Formula & Symmetry & Case & Method & Remark & Result & experiment \\
\hline
ZnIn2SiO6 & P4/mmm & - & r2SCAN & without LO-TO splitting & ω_max(Γ) 865 cm-1 & - \\
MgAl & P2/m & uniaxial [001] strain of -0.5% & MEAM (force field) & - & mean atomic volume 19.8 Å³/atom & - \\
SnGe6Si & Cm & +3% equibiaxial strain in (001) & PBEsol & - & mean atomic volume 24.8 Å³/atom & - \\
α-LiFeO2-type LiInO2 & - & +3.6% equibiaxial strain in (001) & PBEsol & - & lattice parameter along the a axis 4.495 Å; unit-cell parameter c 8.846 Å; D_calc 5.713 g/cm³; average distance from each atom to its closest neighbor 2.161 Å; shortest center-to-vertex distance in the Li coordination polyhedron 2.249 Å; maximum first-shell bond length around lithium 2.292 Å & unstrained LiInO2 (tetragonal, α-LiFeO2 type, I41/amd): a = 4.316, c = 9.347 Å (X-ray diffraction) \\
CdZnSeTe & R3m & - & HSE06@PBE & - & calculated VBM–CBM gap 1.39 eV & - \\
CrSiTe3 & - & nanosheet & LDA & - & CBM depth below vacuum 4.74 eV & - \\
A15 V3Ga & Pm-3n & pressure: 8 GPa & PBEsol & - & lattice parameter along the a axis 4.660 Å; D_calc 7.302 g/cm³; average distance from each atom to its closest neighbor 2.399 Å; shortest center-to-vertex distance in the Ga coordination polyhedron 2.605 Å; maximum first-shell bond length around gallium 2.605 Å; volumetric strain -3.891 % & V3Ga (A15, Pm-3n) at ambient pressure: a = 4.816 Å; V3Ga (Pm-3n) at ambient pressure: density = 6.64 g/cm³ (x-ray lattice parameters) \\
Y4V3SnO14 & R-3m & - & r2SCAN & - & largest atomic spin magnetic moment 1.010 μB & - \\
Ga3PAs2 & P3m1 & - & PET-OMAD-S (machine-learned potential) & - & formation energy per atom -0.33 eV per atom & - \\
CrCo2NiB4 & Pm & - & r2SCAN & - & density of states within about 0.2 eV of the Fermi energy 0.488 states/eV per atom & - \\
Sn2TiZrO6 & P4/mmm & - & PBEsol & - & mean atomic volume 12.9 Å³/atom & - \\
TiW2MoS8 & Pmm2 & - & GFN1-xTB (tight binding) & - & calculated VBM–CBM gap 0.00 eV & - \\
alpha-Sn & Fd-3m & +1.5% equibiaxial strain in (001) & r2SCAN & - & density of states within about 0.2 eV of the Fermi energy 0.038 states/eV per atom; elastic strain energy 3.288 meV/atom; avg. in-plane stress (+ = tension) 0.969 GPa & - \\
TiGeC2 & P63mc & +1.6% equibiaxial strain in (0001) & LDA & - & lattice parameter along the a axis 3.284 Å; unit-cell parameter c 10.67 Å; D_calc 4.817 g/cm³; average distance from each atom to its closest neighbor 1.999 Å; shortest center-to-vertex distance in the C coordination polyhedron 1.993 Å; maximum first-shell bond length around carbon 2.037 Å & - \\
Al6P2As3Sb & Cm & uniaxial [001] strain of +1.6% & PBE & - & maximum first-shell bond length around phosphorus 2.431 Å; ⟨ε_⊥⟩ -0.292 % & - \\
WPt & Pmma & -1% biaxial strain in the (100) plane & LDA & - & density of states within about 0.2 eV of the Fermi energy 0.643 states/eV per atom; average Fermi velocity 4.099 10⁵ m/s; elastic strain energy 6.775 meV/atom; avg. in-plane stress (+ = tension) -7.457 GPa & - \\
AgF2 & - & nanosheet & rVV10 & - & workfunction 7.08 eV & - \\
rock-salt GdBi & - & - & PET-OMat-S (machine-learned potential) & - & mean atomic volume 33.1 Å³/atom & - \\
ReRu3 & P63/mmc & +2.25% equibiaxial strain in (10-10) & revPBE & - & density of states within about 0.2 eV of the Fermi energy 0.741 states/eV per atom & - \\
SnGe3Te4 & Cm & (001) biaxial strain, ε_∥ = +2.4%, ε_⊥ = 0 & SCAN & - & elastic strain energy 7.767 meV/atom; avg. in-plane stress (+ = tension) 1.752 GPa & - \\
NbTaCSi & Pmm2 & - & PBE & - & calculated VBM–CBM gap 0.00 eV & - \\
defect chalcopyrite CdAl2Te4 & I-4 & -3% biaxial strain in the (001) plane & HSE06 & - & calculated VBM–CBM gap 2.12 eV & - \\
LuCo3Ag2 & P6/mmm & - & PBE & - & net magnetization 0.68 μB/atom & - \\
SiGe & Pmma & -0.8% uniaxial strain along [001] & PBEsol & - & calculated VBM–CBM gap 0.33 eV & Si0.5Ge0.5 (alloy, amorphous): optical gap = 1.43 eV (film, hydrogenated a-Si,Ge:H, about 50 at.% Ge, magnetron sputtered, Tauc plot) \\